Simulation summary

Q: What does DFT-r2SCAN give for Cu2Cr3TiSe8 (R-3m, no. 166)?
A: The formation energy is -0.82 eV per atom.

Q: What does DFT-r2SCAN give for Ti5Os4Be (P4/mmm)?
A: The formation energy is -0.69 eV per atom.

Task: estimate the r2SCAN+rVV10 result for C6H4CrErNO6 (P2_12_12_1, no. 19).
Answer: formation energy -1.09 eV per atom

Task: estimate the DFT-r2SCAN result for Mg4TiPt5 (P4/mmm).
Answer: formation energy -0.93 eV per atom

Task: estimate the DFT-r2SCAN result for V6CrAl (Pm-3).
Answer: formation energy -0.07 eV per atom

Task: estimate the DFT-r2SCAN result for BaSr2Ga2Al3 (P63/mmc).
Answer: formation energy -0.45 eV per atom

Q: What does r2SCAN+rVV10 give for C12H9AuCl3N3 (P-1)?
A: The formation energy is -0.06 eV per atom.

Q: What does DFT-r2SCAN give for ErTm5N6 (C2/m, no. 12)?
A: The formation energy is -2.12 eV per atom.

Q: What does DFT-r2SCAN give for Tl3Sc(BO3)2 (P-3m1, no. 164)?
A: The formation energy is -2.19 eV per atom.

Q: What does DFT-r2SCAN give for Y2Pt6Ga (C2/m, no. 12)?
A: The formation energy is -1.06 eV per atom.

Task: estimate the DFT-r2SCAN result for Sc3Pt2Si4 (C2/m, no. 12).
Answer: formation energy -1.02 eV per atom

Q: What does DFT-r2SCAN give for K2RaTa2O7 (I4/mmm, no. 139)?
A: The formation energy is -2.94 eV per atom.